optB86b-vdW predicts that cubic F3MnRb has a largest spin moment on one atom of 4.472 μB.
DFT (LDA) predicts that orthorhombic BaF2 has a hole mass (harmonic mean over directions) of 2.304 m_e.
DFT-PBE gives GeN8Si5 (Pm, No. 6) (uniaxial strain ∥ [010]: +1.5%) a longest distance from N to its first shell of neighbours of 1.848 Å and a mean transverse strain of -0.274 %.
SevenNet-l3i5 (machine-learned potential) predicts that Al5CoTiW (P4/mmm, No. 123) has a volume of 14.6 Å³ per atom.